Calculations on F diffusion along the Σ3 (110) twist grain boundary in bcc W with r2SCAN meta-GGA (remark: this method missed its lab check) yield an energy of F in the substitutional position above its ground-state configuration there of 0.00 eV and an interstitial F energy relative to the most stable F site there of 0.29 eV.